{"compound": "2H-WS₂", "system": "substitutional C impurity at the S site adjacent to a vacancy on the W sublattice, 2H polytype, at the measured lattice, charge 0, C1 symmetry", "method": "DFT (PBEsol)", "⟨d(C–S)⟩ over 3 S neighbors of the defect C [Å]": 1.802}